First-principles data

## Sb4S3Te3, neutral S vacancy (3-fold site) in a sheet, 20-atom supercell
PBE+D3(BJ) results
VBM depth below vacuum: 4.85 eV

## CrSiTe3 (R-3), free-standing 2D crystal, layer number N = 1
LDA results
VBM depth below vacuum: 5.18 eV

## NaBiS2(11-20) surface (R-3m), 16.1 Å slab
revPBE+D3(BJ) results
VBM depth below vacuum: 4.69 eV

## HfTiSSe3 (Pm), free-standing 2D crystal, layer number N = 1
r2SCAN+rVV10 results
VBM depth below vacuum: 5.54 eV